Simulation summary

We ran r²SCAN on an orthorhombic MoPt₅(010) slab (Cmmm, orthorhombic) (film 5.9 angstroms in thickness) and found that its average nearest-neighbour interatomic distance is 2.701 Å, its separation of the film's two opposite outermost atomic planes is 3.730 Å and its minimum distance between any two atoms is 2.701 Å.
When an orthorhombic Ag₂BaSe₂SiTe₂(110) slab (Fmm2, orthorhombic) (film 14.5 angstroms in thickness) is calculated with HSE06, the average nearest-neighbour interatomic distance is 2.587 Å, the separation of the film's two opposite outermost atomic planes is 14.53 Å and the minimum distance between any two atoms is 2.265 Å.
We ran r²SCAN on a cubic NbW₃(110) slab (Fm-3m, cubic) (film 6.7 angstroms in thickness) and found that its average nearest-neighbour interatomic distance is 2.707 Å, its separation of the film's two opposite outermost atomic planes is 4.626 Å and its minimum distance between any two atoms is 2.685 Å.
When a monoclinic CoNiZr₂(010) slab (P2₁/m, monoclinic) (film 4.0 angstroms in thickness) is calculated with r²SCAN, the average nearest-neighbour interatomic distance is 2.422 Å, the separation of the film's two opposite outermost atomic planes is 1.931 Å and the minimum distance between any two atoms is 2.396 Å.
We ran GGA-PBEsol on a (100) film of FeIr2Pt (about 8 Å thick, with Co for the outermost Fe) and found that its average nearest-neighbour interatomic distance is 2.569 Å, its thickness t measured between outermost atomic centres is 5.713 Å and its first-neighbor distance from a substitutional site to the film's host atoms is 2.559 Å.
When an orthorhombic Cd₂STe(100) slab (Pmn2₁, orthorhombic) (film 10.9 angstroms in thickness) is calculated with HSE06, the average nearest-neighbour interatomic distance is 2.583 Å, the separation of the film's two opposite outermost atomic planes is 9.573 Å and the minimum distance between any two atoms is 2.469 Å.
When the (110) surface of NbW (Amm2) (7.8 Å film) is calculated with r²SCAN, the average nearest-neighbour interatomic distance is 2.628 Å, the separation of the film's two opposite outermost atomic planes is 6.407 Å and the minimum distance between any two atoms is 2.529 Å.
When a 2D form of monoclinic I₄LiY (P2/m, monoclinic) (1L) is calculated with HSE06+D3, the average nearest-neighbour interatomic distance is 3.003 Å, the thickness t measured between outermost atomic centres is 3.589 Å, the lattice constant a is 4.326 Å and the b-axis lattice constant is 7.443 Å.
We ran r²SCAN on a cubic Nb₂TiV(110) slab (F-43m, cubic) (film 9.0 angstroms in thickness) and found that its average nearest-neighbour interatomic distance is 2.692 Å, its separation of the film's two opposite outermost atomic planes is 6.747 Å and its minimum distance between any two atoms is 2.647 Å.
When an orthorhombic HfSc₅Zn₆(010) slab (Cmmm, orthorhombic) (film 14.0 angstroms in thickness) is calculated with r²SCAN, the average nearest-neighbour interatomic distance is 2.842 Å, the separation of the film's two opposite outermost atomic planes is 11.83 Å and the minimum distance between any two atoms is 2.804 Å.
We ran r²SCAN on a trigonal C₃HfNbW(11-20) slab (P3m1, trigonal) (film 6.3 angstroms in thickness) and found that its average nearest-neighbour interatomic distance is 2.087 Å, its separation of the film's two opposite outermost atomic planes is 4.739 Å and its minimum distance between any two atoms is 2.002 Å.
When a trigonal Pt₂RuSc₃(10-10) slab (P-3m1, trigonal) (film 3.9 angstroms in thickness) is calculated with r²SCAN, the average nearest-neighbour interatomic distance is 2.633 Å, the separation of the film's two opposite outermost atomic planes is 2.673 Å and the minimum distance between any two atoms is 2.572 Å.
When a (100) film of Sr6MgAg (about 9 Å thick ({110} on the underlying tetragonal axes), with In for the outermost Mg) is calculated with GGA-PBEsol, the average nearest-neighbour interatomic distance is 3.543 Å, the thickness t measured between outermost atomic centres is 5.878 Å and the first-neighbor distance from a substitutional site to the film's host atoms is 3.402 Å.
When the (11-20) surface of MgCd4S5 (R3m) (4.1 Å film) is calculated with HSE06, the average nearest-neighbour interatomic distance is 2.433 Å, the separation of the film's two opposite outermost atomic planes is 2.448 Å and the minimum distance between any two atoms is 2.360 Å.
When an orthorhombic GaGe₂Pd₈(001) slab (Immm, orthorhombic) (film 11.6 angstroms in thickness) is calculated with r²SCAN, the average nearest-neighbour interatomic distance is 2.533 Å, the separation of the film's two opposite outermost atomic planes is 9.894 Å and the minimum distance between any two atoms is 2.478 Å.
When the (101) surface of VMo2B2 (P4/mbm) (9.6 Å film) is calculated with r²SCAN, the average nearest-neighbour interatomic distance is 2.103 Å, the separation of the film's two opposite outermost atomic planes is 8.841 Å and the minimum distance between any two atoms is 1.771 Å.